Within DFT-r2SCAN, Ge$_{2}$Sb$_{2}$Te$_{5}$ in Cm (+3.6% biaxial strain in the (100) plane) is found to have an average volume per atom of 33.2 Å³/atom.

Within DFT-PBEsol, MgGa$_{2}$GeN$_{4}$ in I-4 is found to have an average volume per atom of 11.5 Å³/atom.

Ti$_{2}$CoNi$_{3}$Si$_{6}$ in Amm2 (+1% uniaxial strain along [001]) was studied in DFT-PBEsol, where its average volume per atom equals 13.6 Å³/atom.

TaHfW$_{2}$N$_{4}$ in Pmm2 (Pmm2 order with 44% unlike pairs) was studied in DFT-r2SCAN, where its average volume per atom equals 10.7 Å³/atom.